First-principles data

LAK on r2SCAN geometries predicts that InGaZnO4 (space group R3m) doped with 3.1×10²¹ cm⁻³ Se on 6.25% of the O sites (crystal with Ga and Zn in separate layers, periodic array of neutral dopants, site beside 1 Ga and 3 Zn, at the undoped r2SCAN lattice, site symmetry 3m, no spin-orbit coupling) (remark: not checked against measurements; another form is close in energy, and other methods may prefer it) has a change in CBM energy due to doping, with the host atom cores as reference of 0.164 eV, a Bloch character retained by the conduction band edge of 92 % and a Se character of the CBM of 2.5 %.

LAK on r2SCAN geometries gives GaN:Ge (P63mc, [Ge] = 2.7×10²¹ cm⁻³, 6.25% of N sites) (neutral dopants in a periodic supercell, undoped r2SCAN lattice parameters, without SOC) (remark: not checked against measurements) a change in CBM energy due to doping, with the host atom cores as reference of 0.062 eV, a Bloch character retained by the conduction band edge of 82 %, a Ge character of the CBM of 1.0 % and an E_c(minority spin) − E_c(majority spin) of 0.021 eV.

HSE06 on r2SCAN geometries gives 3C-SiC:Sb (F-43m, 1.56% of C sites, [Sb] = 7.6×10²⁰ cm⁻³) (neutral dopants in a periodic supercell, undoped r2SCAN lattice parameters, without SOC) (remark: not checked against measurements) a change in CBM energy due to doping, with the host atom cores as reference of -0.101 eV, a Bloch character retained by the conduction band edge of 98 % and a Sb character of the CBM of 2.5 %.

HSE06 on r2SCAN+rVV10 geometries predicts that the 2H polytype of MoSe2 (P63/mmc) with nitrogen replacing 6.25% of the selenium (2.0×10²¹ dopant atoms per cm³) (layered crystal in bulk form, neutral dopant superlattice, r2SCAN+rVV10 cell parameters of the undoped host, SOC excluded) (remark: not checked against measurements; its carriers are neither clearly free nor bound) has a change in CBM energy due to doping, with the host atom cores as reference of 0.160 eV, a Bloch character retained by the conduction band edge of 82 % and a N character of the CBM of 0.6 %.

TASK on r2SCAN geometries predicts that the 4H polytype of SiC (P6₃mc) with gallium substituted for 2.08% of its carbon atoms (1.0×10²¹ dopants per cm³) (periodic supercell, dopant charge state q = 0, h site next to 4 Si, undoped r2SCAN cell parameters, site point group 3m, SOC not included) (remark: not checked against measurements; another form is close in energy, and other methods may prefer it) has a change in CBM energy due to doping, with the host atom cores as reference of 0.004 eV, a Bloch character retained by the conduction band edge of 97 %, a Ga character of the CBM of 2.5 % and an E_c(minority spin) − E_c(majority spin) of 0.013 eV.